First-principles data

1. perovskite CaTiO₃/CaZrO₃ (111) superlattice, P21/c phase, 1/1 cation-layer periodicity, no external stress: PBEsol (remark: not checked against measurements) lowest optical phonon frequency at q = 0 (40-atom cell, no non-analytic correction) 87 cm^-1, max. optical phonon freq. at Γ (40-atom cell, no NAC) 777 cm^-1
2. Ruddlesden-Popper Sr₄Ti₃O₁₀ with 2 Sr replaced by Ca per 2 formula units, lowest arrangement found, stress-free, space group Pc: PBEsol (remark: not checked against measurements; the Ruddlesden-Popper cell can't hold tilts that may lower it) lowest optical phonon frequency at q = 0 (34-atom cell, no non-analytic correction) 55 cm^-1, max. optical phonon freq. at Γ (34-atom cell, no NAC) 811 cm^-1
3. Ce-doped CaTiO₃ perovskite (1 Ce replacing Ti per 8 f.u.), stress-free P1 structure: PBEsol (remark: not checked against measurements) lowest optical phonon frequency at q = 0 (40-atom cell, no non-analytic correction) 82 cm^-1, max. optical phonon freq. at Γ (40-atom cell, no NAC) 776 cm^-1